Computed values

amorphous InGaZnO4 quenched at 270 K/ps, O atom (bonded to 2 In and 1 Zn; 2.46 Å from the defect) at an O vacancy holding one H (charge -1; as H on metal; the missing O was bonded to 2 In and 2 Ga; nearest metals Ga at 2.1 Å, In at 2.4 Å, Ga at 2.4 Å, In at 2.8 Å and In at 3.2 Å) | LAK on r²SCAN geometries (remark: such values missed their lab check; a learned potential made the glass; it may ionize in a larger cell; metals trap two of the electrons, and in HSE06 such forms are almost never as stable as charge +1; includes a lasting rearrangement of the glass) | ¹⁷O QCC (C_Q) 4.22 MHz